Simulation summary

crystal & symmetry & method & heat of formation [eV/atom] \\
\hline
Au3Ag2Zn & Cmmm & r2SCAN meta-GGA & -0.12 \\
CMgZn & P4₂22 & PET-OMat-S (machine-learned potential) & 0.43 \\